Simulation summary

a Si dangling bond (backed by one Ge, one O and one Si) with added NH2 near the interface of HfO2/SiO2 on Si0.75Ge0.25(001) strained to Si (0.6 Å inside Si0.75Ge0.25 from interface 1, the top Si0.75Ge0.25 (001) surface capped by SiO2) was studied in HSE (remark: one site in one model; the site was built around H, so may be tight; a lower structure may be missing; not checked against measurements), where its E_bind (>0 = bound) relative to free NH2•, charge 0 before and after equals 3.86 eV, its binding energy (positive if bound) relative to a free NH2 radical (Fermi level at the VBM of Si0.75Ge0.25) equals 3.59 eV, its binding energy (positive if bound) relative to a free NH2 radical (Fermi level at mid-gap of Si0.75Ge0.25) equals 3.86 eV and its binding energy (positive if bound) relative to a free NH2 radical (Fermi level at the CBM of Si0.75Ge0.25) equals 3.86 eV. Within HISS, a Si dangling bond (backed by three O) with added NH2 near the interface of SiO2 on the polar faces of 4H-SiC (depth 4.6 Å in a-SiO2 from interface 1, on Si-face 4H-SiC (0001)) (remark: one site in one model; the site was built around H, so may be tight; a lower structure may be missing; not checked against measurements) is found to have an E_bind (>0 = bound) relative to free NH2•, charge 0 before and after of 4.98 eV, a binding energy (positive if bound) relative to a free NH2 radical (Fermi level at the VBM of 4H-SiC) of 2.57 eV, a binding energy (positive if bound) relative to a free NH2 radical (Fermi level at mid-gap of 4H-SiC) of 4.41 eV and a binding energy (positive if bound) relative to a free NH2 radical (Fermi level at the CBM of 4H-SiC) of 4.93 eV. Within HISS, a Si dangling bond (backed by three Si, a model of the Pb1 centre) with added NH2 near the interface of Si(001) surface covered with SiO2 (0.7 angstroms inside the silicon from interface 2) (remark: one site in one model; the site was built around H, so may be tight; a lower structure may be missing; not checked against measurements) is found to have an E_bind (>0 = bound) relative to free NH2•, charge 0 before and after of 3.78 eV, a binding energy (positive if bound) relative to a free NH2 radical (Fermi level at the VBM of Si) of 3.78 eV, a binding energy (positive if bound) relative to a free NH2 radical (Fermi level at mid-gap of Si) of 3.78 eV and a binding energy (positive if bound) relative to a free NH2 radical (Fermi level at the CBM of Si) of 3.66 eV.